Ba-doped rock-salt CaO (1 Ba replacing Ca in 16 formula units) (stress-free, space group Im-3m, pseudocubic axes a ≤ b ≤ c, single domain at 0 K and fixed strain) was studied in DFT-PBEsol (remark: not checked against measurements), where its permittivity between fields of ±1 MV/cm (along c) equals 19.7, its polarization induced by 1 MV/cm (along c) equals 1.65 μC/cm² and its energy density stored at 1 MV/cm (along c) equals 0.83 J/cm³.
Within DFT-PBEsol, perovskite CaTiO₃ with 1 W substituting for Ti and 1 Ca vacancy per 8 formula units (lowest-energy configuration found, zero stress, space group P1, pseudocubic axes a ≤ b ≤ c, single-domain response at 0 K and constant strain) (remark: the same calculation in r2SCAN+rVV10 missed its lab check; the perovskite cell's tilts and polarity may come from its cation order; the cell is polar, so this may be a frozen ferroelectric's response; r2SCAN+rVV10 overestimates undoped CaTiO3's permittivity) is found to have a permittivity between fields of ±1 MV/cm (along b) of 164, a polarization induced by 1 MV/cm (along b, in the stiffer sense) of 8.88 μC/cm², an energy density stored at 1 MV/cm (along b, in the stiffer sense) of 3.95 J/cm³, a polarization induced by 1 MV/cm (along b, in the softer sense) of 19.92 μC/cm² and an energy density stored at 1 MV/cm (along b, in the softer sense) of 9.43 J/cm³.
anatase TiO2 with 1 Gd for Ti and 1 F for O in 16 formula units (lowest arrangement found, stress-free, space group Pm, the ideal anatase cell's axes a ≤ b, single domain at 0 K and fixed strain) was studied in r²SCAN+rVV10 with PBEsol's Born charges and ε∞ (remark: this method missed its lab check; functionals give different space groups; seems to include a switch that may be irreversible; the cell is polar, so this may be a frozen ferroelectric's response), where its permittivity between fields of ±1 MV/cm (along b) equals 92.8, its polarization induced by 1 MV/cm (along b, in the stiffer sense) equals 5.29 μC/cm², its energy density stored at 1 MV/cm (along b, in the stiffer sense) equals 2.60 J/cm³, its polarization induced by 1 MV/cm (along b, in the softer sense) equals 10.97 μC/cm² and its energy density stored at 1 MV/cm (along b, in the softer sense) equals 3.17 J/cm³.
BaZrO₃ (perovskite, 8 f.u.) with 1 Bi-for-Ba and 1 Na-for-Ba substitutions (stress-free Pm cell, most stable ordering found, pseudocubic frame with a ≤ b ≤ c, single-domain state at 0 K, strain held fixed) was studied in DFT-PBEsol (remark: not checked against measurements; the cell is polar, so this may be a frozen ferroelectric's response), where its permittivity between fields of ±1 MV/cm (along b) equals 59.2, its polarization induced by 1 MV/cm (along b, in the stiffer sense) equals 4.79 μC/cm² and its energy density stored at 1 MV/cm (along b, in the stiffer sense) equals 2.35 J/cm³.
Within DFT-PBEsol, a NaCl-type MgO–BeO superlattice with (111) orientation (cation planes per layer: 4/2, cell: stress-free, space group: P21/m, axes: pseudocubic a ≤ b ≤ c, T: 0 K, single domain, constant strain) (remark: not checked against measurements; r2SCAN+rVV10 misses the rise in permittivity seen in real (Be,Mg)O films) is found to have a permittivity between fields of ±1 MV/cm (normal to the layers) of 8.31, a polarization induced by 1 MV/cm (normal to the layers) of 0.65 μC/cm² and an energy density stored at 1 MV/cm (normal to the layers) of 0.32 J/cm³.
(In + Ta)-doped rutile TiO₂ (16-f.u. cell, Ti sites substituted with 1 In and 1 Ta) (lowest-energy configuration found, relaxed at zero stress, space group Cm, ideal rutile axes a ≤ b, single domain, clamped, 0 K) was studied in r²SCAN+rVV10 with PBEsol's Born charges and ε∞ (remark: this method missed its lab check; the rutile cell can't hold a distortion that may lower it; functionals disagree on how polar it is; the cell is polar, so this may be a frozen ferroelectric's response; undoped rutile TiO2 comes out much too soft), where its permittivity between fields of ±1 MV/cm (along b) equals 198, its polarization induced by 1 MV/cm (along b, in the stiffer sense) equals 17.41 μC/cm², its energy density stored at 1 MV/cm (along b, in the stiffer sense) equals 6.93 J/cm³, its polarization induced by 1 MV/cm (along b, in the softer sense) equals 17.47 μC/cm² and its energy density stored at 1 MV/cm (along b, in the softer sense) equals 6.93 J/cm³.
Ruddlesden-Popper Sr5Ti4O13 with 2 La for Sr and 2 Na for Sr in 2 formula units (lowest arrangement found, stress-free, space group P1, the ideal Ruddlesden-Popper cell's axes a ≤ b, single domain at 0 K and fixed strain) was studied in r²SCAN+rVV10 with PBEsol's Born charges and ε∞ (remark: this method missed its lab check; its symmetry isn't settled), where its permittivity between fields of ±1 MV/cm (along b) equals 109, its polarization induced by 1 MV/cm (along b, in the stiffer sense) equals 9.37 μC/cm² and its energy density stored at 1 MV/cm (along b, in the stiffer sense) equals 4.26 J/cm³.
Within DFT (LDA), (Zn + Sb)-doped rutile TiO₂ (12-f.u. cell, Ti sites substituted with 4 Zn and 8 Sb) (lowest-energy configuration found, zero stress, SG P42/mnm, ideal rutile axes a ≤ b, single-domain, 0 K, strain held fixed) (remark: the same calculation in r2SCAN+rVV10 missed its lab check; undoped rutile TiO2 comes out much too soft) is found to have a permittivity between fields of ±1 MV/cm (along b) of 13.6, a polarization induced by 1 MV/cm (along b) of 1.11 μC/cm² and an energy density stored at 1 MV/cm (along b) of 0.56 J/cm³.
Within DFT (LDA), SrTiO₃ (perovskite, 8 f.u. cell, 2 Na in place of Sr, 2 Nb in place of Ti) (one SQS cell, no residual stress, Cm, pseudocubic axes a ≤ b ≤ c, single domain, 0 K, strain held fixed) (remark: the same calculation in r2SCAN+rVV10 missed its lab check; functionals give different space groups; seems to include a switch that may be irreversible; the cell is polar, so this may be a frozen ferroelectric's response; omits the quantum motion that keeps real SrTiO3 non-polar) is found to have a permittivity between fields of ±1 MV/cm (along c) of 228, a polarization induced by 1 MV/cm (along c, in the stiffer sense) of 10.08 μC/cm², an energy density stored at 1 MV/cm (along c, in the stiffer sense) of 4.36 J/cm³, a polarization induced by 1 MV/cm (along c, in the softer sense) of 30.10 μC/cm² and an energy density stored at 1 MV/cm (along c, in the softer sense) of 12.16 J/cm³.